Calculated properties

Task: estimate the r2SCAN+rVV10 result for the etch step *Co + *I → CoI(g) (the Co is an adatom, and takes I from the terrace) on Co(0001) with 1.2×10¹⁴ I/cm² on its terrace (cell area 0.84 nm²).
Answer: cobalt-iodine distance in the transition-state geometry, for the bond that forms 3.31 Å, Co-I distance at the transition state, a bond that the reaction breaks, shorter of two 2.69 Å, Co-I distance at the transition state, a bond that the reaction breaks, longer of two 2.69 Å and lower bound on the imaginary frequency of the first-order saddle point 42 1/cm